Al8 Fe4 La1 (P1), element: Fe by r²SCAN -> range of ⁵⁷Fe Mössbauer isomer shifts across sites 0.14 mm/s, ⁵⁷Fe quadrupole splitting 0.82 mm/s
LuFeAl2 (Cmcm), element: Fe by r²SCAN -> range of ⁵⁷Fe Mössbauer isomer shifts across sites 0.00 mm/s, ⁵⁷Fe quadrupole splitting 0.47 mm/s